Formula  System  Method  Remark  Result
aqueous species Co(C3H4N2)(H2O)5²⁺  octahedral, quartet, ligand bound by 1 ring N, protonated at ring N; ligand, in any protonation state: pyrazole  ωB97M-V/SMD//B3LYP-D4 with no outer waters  -  orbital energy of the HOMO -9.788 eV; LUMO energy (may be a diffuse state) 0.371 eV; continuum solvation energy -862.3 kJ/mol; electric dipole moment with respect to the center of mass 12.61 D
a-InGaZnO (In:Ga:Zn = 1:1:2)  O atom (bonded to 1 In, 2 Ga and 1 Zn; 2.70 Å from the defect) at interstitial H (charge -1; as H on metal; nearest metals Ga at 1.6 Å, Zn at 2.1 Å, Ga at 2.6 Å, Zn at 2.7 Å and Ga at 3.1 Å)  r2SCAN  such values missed their lab check; a learned potential made the glass; usually not the lowest form at this charge  C_Q (e²qQ/h) of ¹⁷O 2.12 MHz; EFG asymmetry parameter η 0.64
bare (100) face of Si with tilted dimers in p(2×2) periodicity  one impact of a neutral 5 eV Cl atom, normal incidence, impact parameters 1.79 Å to top-layer Si and 0.84 Å to Si at depth 1.4 Å, slab at 0 K, depth measured from the topmost host atom, positive inward  r2SCAN molecular dynamics  one trajectory, not a mean  change in potential energy ΔU at t = 59.3 fs -0.90 eV; change in potential energy ΔU at t = 80.6 fs -0.29 eV; change in potential energy ΔU at t = 109.8 fs 2.40 eV; change in potential energy ΔU at t = 151.8 fs 3.06 eV; change in potential energy ΔU at t = 193.8 fs 1.17 eV; change in potential energy ΔU at t = 235.8 fs 0.14 eV
dissociation of adsorbed BH2Cl into adsorbed BHCl and H on Rh(111)  -  harmonic transition-state theory on RPBE//rev-vdW-DF2  no saddle was found on the path; further bonds break past the saddle  log10 of the forward rate coefficient in s⁻¹ at 200 °C 10.4; log10 of the forward rate coefficient in s⁻¹ at 300 °C 11.0; log10 of the forward rate coefficient in s⁻¹ at 400 °C 11.4; log10 of the reactive sticking coefficient at 300 °C 0.0
tetragonal (P42/nmc) ZrO2 with Sc on 12.5% of the cation sites and F on 6.25% of the anion sites  stress-free, one quasi-random Zr28Sc4O60F4 cell  r2SCAN+rVV10  -  average Born effective charge of Sc 3.96 e; average Born effective charge of Zr 5.38 e; average Born effective charge of O -2.67 e; average Born effective charge of F -1.57 e
a shorted capacitor of wurtzite AlN (0001) between Si-ended NiSi2(111) electrodes  8 cation planes thick, fluorite-type NiSi2 strained to fit the film, abrupt single-domain model  RPBE on r2SCAN+rVV10 geometries  the same calculation in r2SCAN+rVV10 missed its lab check; the electrode is strained by up to 5.8%; an electrode reconstructed; includes any change in the interface's bonding  change in electron Schottky barrier height on polarization reversal (P away from minus toward the electrode) -0.94 eV
gas-phase dissociative ionization e⁻ + HMe-amd → CH3NHCNCH3⁺ + CH3 + 2 e⁻  parent molecule: N,N'-dimethylacetamidine  ωB97M-V//ωB97X-D3(BJ)  -  0 K thermochemical threshold energy 9.47 eV
Sb_3 on one layer of hexagonal BN (h-BN)  no reaction with the surface  rev-vdW-DF2  the same calculation in r2SCAN+rVV10 missed its lab check  energy of the heaped or upright form less the flat-lying form 0.13 eV
low-cristobalite SiO2(101) (single-silanol coverage: 4.9 nm⁻²)  band of the bend of OH bonded to Si (the 3rd highest in wavenumber of 3 such; 3 modes per cell) at the reacting site after the step O-H* + Si(nPr)(OMe)3 → O-Si(nPr)(OMe)2* + MeOH, 1.6 nm² per periodic cell  PBEsol  such values missed their lab check in r2SCAN+rVV10; the product may have lower forms  harmonic freq. (intensity-weighted avg.) 924 cm⁻¹
gas-phase reaction Al(CH3)2I → Al(CH2)I + CH4  -  ωB97M(2)//PBE0-D3(BJ)  not checked against measurements  enthalpy of reaction at 298 K 284.6 kJ/mol
4H polytype of SiC (P6₃mc) with boron substituted for 2.08% of its carbon atoms (1.0×10²¹ dopants per cm³)  r2SCAN cell dimensions of the dopant-free crystal, periodic neutral dopants, k site 4-fold coordinated by Si, local point group 3m, spin-orbit effects excluded  LAK on r2SCAN geometries  not checked against measurements; another form is close in energy, and other methods may prefer it  fraction of spectral weight remaining in the unfolded band at the Fermi surface (FS) 59 %; contribution of boron orbitals to the band on the Fermi surface (FS) 14 %; fraction of the band on the replaced host atom prior to doping, at the Fermi surface 1.5 %
glassy Si4O5N2  one Ne atom, bottleneck in one glass cell, saddle-point geometry, ring composition 7 Si + 3 N + 4 O, center-to-nearest-atom distance 2.2 Å in the unperturbed host, shortest contact r(Ne···O) = 2.40 Å  r2SCAN+rVV10  a learned potential made the glass  Ne Bader charge -0.03 e; max. glass-atom displacement 0.21 Å; glass-network distortion energy ΔE_dist 0.10 eV